Nb4InC2P (P-6m2), S substituting for P, 1 in 4 by DFT-PBEsol → substitution energy E_sub -0.22 eV
Mn6Co5Ga (Cmmm) by PET-OMat-S (machine-learned potential) → compression modulus 157 GPa
PtCoMn₄ (P2₁/m, monoclinic) by PET-OMat-S (machine-learned potential) → average volume per atom 12.5 Å³ per atom
LaIr₂Al₃ (Cmcm, orthorhombic), (110) slab, 18.5 Å thin film by DFT-PBEsol → WF 3.36 eV